Calculated properties

Mn6SiGeC2 (space group I-42m), +3% biaxial strain in the (001) plane / SevenNet-l3i5 (machine-learned potential) / average volume per atom 11.5 Å^3/atom
NaNdO2 (space group R-3m), at 3 GPa / PBEsol / average volume per atom 14.1 Å^3/atom